Computed values

When the (100) surface of BeZn2Te3 [Imm2] (6.3 Å film) is calculated with MS0 (remark: doubtful: it includes the strain energy of another functional's geometry), the surface energy per unit area is 0.36 J/m^2. We ran GGA-PBEsol on the (010) ordered Sc0.5Ga0.5N surface [C2/m] (t_film = 4.6 Å) (remark: doubtful: the cell's symmetry or starting geometry may have kept it from a lower structure) and found that its work function φ is 3.89 eV. When a (110) thin film of FeSi (≈14-Å-thick layer) is calculated with HISS, the average DOS within approximately ±0.2 eV of the Fermi level is 0.172 states/eV per atom. When a (311) film of YbAl3 (about 8 Å thick, with In for the outermost Al) is calculated with HSE, the calculated E_gap is 0.00 eV. When Gd incorporated on the Y sublattice (GdY) (site 2 of 2) in YInO3 [P6_3cm] (1/6 substitution) is calculated with GGA-PBEsol, the total spin moment per cell is 7 μB and the maximum local spin moment is 6.868 μB. When Cd substituting for In (next to 3 Ag and 9 In) in Ag3In4Sn [P3m1] (1 in 16) is calculated with r²SCAN (remark: doubtful: the cells may differ in a second way, such as a distortion that only some of them made, so their differences needn't come from the stated change), the substitution energy E_sub is -0.09 eV. When PtNiSn2 [P4mm] is calculated with r²SCAN, the cell length a is 3.695 Å, the c is 5.338 Å, the crystal density is 11.19 g cm⁻³, the mean NN distance is 2.635 Å and the mean interatomic distance between platinum and its 10 nearest neighbouring atoms is 2.909 Å. We ran r²SCAN on the (100) surface of SrZnRhSn2 [P4/nmm] (9.1 Å film) and found that its surface energy per unit area is 0.89 J/m^2. We ran GGA-PBEsol on Sr2Cu3O5 [Cmmm] and found that its ΔH_f is -1.55 eV per atom. We ran GGA-PBEsol on Cd incorporated on the Ru sublattice (CdRu) in marcasite-type RuN2 (1/8 substitution) and found that its substitution energy E_sub is 1.68 eV. We ran HISS on Ba2MnB2O6 [C2/m] (remark: not the ground state) and found that its magnetic moment is 0.45 Bohr magnetons per atom. When Co2Pd2Ni [I4mm] is calculated with HSEsol, the calculated E_gap is 0.00 eV.